At the PBE0-D3(BJ) level, the gas-phase reaction SbH2(SH) → SbH2 + SH (remark: not checked against measurements) shows a bond dissociation enthalpy at 298 K of 251.2 kJ/mol and a reaction entropy at 298 K and 1 bar of 137 J/(mol K). According to r2SCAN-D4//PBE0-D3(BJ), the gas-phase reaction TaF5(NCMe) → TaF5 + MeCN (NCMe: acetonitrile) (remark: not checked against measurements) has a bond dissociation enthalpy at 298 K of 89.1 kJ/mol. At the CCSD(T)//PBE0-D3(BJ) level, the gas-phase reaction W(CO)5 → W(CO)4 + CO shows a bond dissociation enthalpy at 298 K of 174.9 kJ/mol. According to PBE0-D3(BJ), the gas-phase reaction PCl4 → PCl3 + Cl has a bond dissociation enthalpy at 298 K of 111.0 kJ/mol and a reaction entropy at 298 K and 1 bar of 116 J/(mol K). At the r2SCAN-D4//PBE0-D3(BJ) level, the gas-phase reaction MoF5(hmds) → MoF5 + hmds (hmds: bis(trimethylsilyl)amido) (remark: not checked against measurements) shows a bond dissociation enthalpy at 298 K of 261.1 kJ/mol. According to CCSD(T)//PBE0-D3(BJ), the gas-phase reaction SnF2(OH)2 → SnF2(OH) + OH (remark: not checked against measurements) has a bond dissociation enthalpy at 298 K of 370.5 kJ/mol. At the ωB97M-V//PBE0-D3(BJ) level, the gas-phase reaction SnMe3(NEtMe) → SnMe2(NEtMe) + Me shows a bond dissociation enthalpy at 298 K of 280.2 kJ/mol, a Gibbs energy of reaction at 298 K and 1 bar of 232 kJ/mol, a Gibbs energy of reaction at 500 K and 1 bar of 199 kJ/mol and a Gibbs energy of reaction at 700 K and 1 bar of 166 kJ/mol. At the r2SCAN-D4//PBE0-D3(BJ) level, the gas-phase reaction AlMe3(NHMe2) → AlMe3 + HNMe2 (remark: this method missed its lab check) shows a bond dissociation enthalpy at 298 K of 117.0 kJ/mol.